DFT results

Within DFT-r2SCAN, Cu3NbTe2S2 (space group Cmm2, no. 35) is found to have a refractive index for light polarized along the a axis of 2.908, an index of refraction for b-polarized light of 2.702 and an index of refraction for c-polarized light of 2.692. As2O3 (space group P21) was studied in r2SCAN and r2SCAN+rVV10, where its RI for light linearly polarised in the direction θ = 11° (from z), φ = 0° (from x) equals 1.811, its index of refraction for b-polarized light equals 1.961 and its RI for light linearly polarised in the direction θ = 79° (from z), φ = 180° (from x) equals 1.998. In the lab, As2O3 (isotropic, octahedral form, Fd-3m) shows a refractive index of 1.755 (at 589 nm, made by sublimation). Ge2P2S6 (space group Pc) was studied in r2SCAN and r2SCAN+rVV10, where its RI for light linearly polarised in the direction θ = 23° (from z), φ = 0° (from x) equals 2.405, its index of refraction for b-polarized light equals 2.456 and its RI for light linearly polarised in the direction θ = 67° (from z), φ = 180° (from x) equals 2.681. Within r2SCAN and r2SCAN+rVV10, K2HgSnSe4 (space group I-42m) is found to have a n (E ⊥ c) of 2.268 and an index of refraction for c-polarized light of 2.748.